DFT results

formula; symmetry; system; lab value; method; result
Ca2BiTaO6 (calcium bismuth tantalum oxide); Pmm2; -; -; GW (G0W0 from PBE); calculated Eg 2.51 eV
Ge3SiO8; R-3; -2% biaxial strain parallel to (10-10); -; PET-MAD-S 1.6 (machine-learned potential); "total energy per atom referenced to zero strain 13.20 meV atom⁻¹; average of the two in-plane principal stresses (tension taken as positive) -13.27 GPa"
Ba2BiTaS6 (barium bismuth tantalum sulfide); Fm-3m; at 4 GPa; -; MACE-MPA-0 (machine-learned potential); "Hill shear modulus 23.13 GPa; Hill-averaged Young's modulus 62.08 GPa; C11 130.4 GPa; C12 33.08 GPa; C44 13.34 GPa"
4H-carborundum; -; -0.8% biaxial strain parallel to (11-20); unstrained SiC (4H, P63mc): hole mass = 1 m_e (density-of-states); DFT (PBEsol); "direction-averaged hole mass mh (harmonic mean) 0.633 m_e; total energy per atom referenced to zero strain 2.667 meV atom⁻¹; average of the two in-plane principal stresses (tension taken as positive) -4.468 GPa"
AlB3N2P2; Pmm2; -; -; PBE+D3(BJ); lowest zone-center optical phonon frequency (negative if imaginary) -155.6 1/cm
LuYAl2O6 (lutetium yttrium aluminum oxide); P4/mmm; -; -; HSE06@PBE; calculated Eg 4.79 eV
InMgP2C2; Pmm2; -; -; PET-OMAD-S (machine-learned potential); mean atomic volume 16.9 A^3/atom
RbInHf2O6 (rubidium indium hafnium oxide); I-42m; at 4 GPa; -; HSE06@PBE; calculated minimum direct band gap 3.125 eV